SrIr2As2 [P3_221] by r2SCAN shifted to the HSE06 gap -> n_o(589 nm) 4.66, index of refraction along c at a wavelength of 589 nm 3.35
RbGa(HPO3)2 [P6_3mc] by r2SCAN shifted to the HSE06 gap -> n_o(589 nm) 1.62, index of refraction along c at a wavelength of 589 nm 1.60
Ca2YMoO6 [P2_1/c] by r2SCAN+U shifted to the HSE06 gap -> n(589 nm) at 56° from the a axis 2.17, refractive index along the b axis at 589 nm 2.05, n(589 nm) at 21° from c 2.16
RbAuPSeS2 [C2/m] by r2SCAN+rVV10 shifted to the HSE06 gap -> n(589 nm) at 32° from c 2.49, refractive index along the b axis at 589 nm 2.49, n(589 nm) at 56° from the a axis 2.57
GaV3O8 [Cm] by r2SCAN+U shifted to the HSE06 gap -> refractive index along the b axis at 589 nm 2.78, refractive index (589 nm, nearly ⊥ ab plane) 2.96, n(589 nm) at 3° from the a axis 3.20
Na2MnF4 [Pbam] by r2SCAN+U shifted to the HSE06 gap -> real part of the refractive index for E ∥ a at 589 nm 1.41, refractive index along the b axis at 589 nm 1.41, index of refraction along c at a wavelength of 589 nm 1.42
PbSnO4 [Cmmm] by r2SCAN shifted to the HSE06 gap -> real part of the refractive index for E ∥ a at 589 nm 2.43, refractive index along the b axis at 589 nm 2.53, index of refraction along c at a wavelength of 589 nm 2.36
K3ZnF5 [I4/mcm] by r2SCAN shifted to the HSE06 gap -> n_o(589 nm) 1.42, index of refraction along c at a wavelength of 589 nm 1.43
LaLuCu2O2S2 [P4mm] by r2SCAN shifted to the HSE06 gap -> n_o(589 nm) 2.75, index of refraction along c at a wavelength of 589 nm 2.58
C12H12CoN10O2 [Aea2] by r2SCAN+rVV10 shifted to the HSE06 gap -> real part of the refractive index for E ∥ a at 589 nm 1.77, refractive index along the b axis at 589 nm 1.88, index of refraction along c at a wavelength of 589 nm 1.59
PbO2 (lead dioxide) [I4/m] by r2SCAN shifted to the HSE06 gap -> n_o(589 nm) 2.56, index of refraction along c at a wavelength of 589 nm 2.45; vs measured: PbO2 (plattnerite, P42/mnm): refractive index 2.3 (in the basal plane); PbO2 (rutile, P42/mnm): refractive index 2.25 (at 589 nm, along c)
LaHf2F11 [Ibam] by r2SCAN shifted to the HSE06 gap -> real part of the refractive index for E ∥ a at 589 nm 1.49, refractive index along the b axis at 589 nm 1.50, index of refraction along c at a wavelength of 589 nm 1.49
C11H10O4 [P-1] by r2SCAN+rVV10 shifted to the HSE06 gap -> refractive index n at 41° from [010] (λ = 589 nm) 1.59, n(589 nm) at 29° from c 1.83, refractive index n at 50° from [010] (λ = 589 nm) 1.91
Sr2YVO6 [C2/m] by r2SCAN shifted to the HSE06 gap -> refractive index along the b axis at 589 nm 2.34, n(589 nm) at 17° from c 2.34, n(589 nm) at 53° from the a axis 2.36
CsZnBr3 [C2/m] by r2SCAN+rVV10 shifted to the HSE06 gap -> n(589 nm) at 42° from the a axis 1.78, refractive index along the b axis at 589 nm 1.82, n(589 nm) at 42° from c 1.82
Ra2BiI [R-3m] by r2SCAN shifted to the HSE06 gap+SOC -> n_o(589 nm) 2.53, index of refraction along c at a wavelength of 589 nm 2.96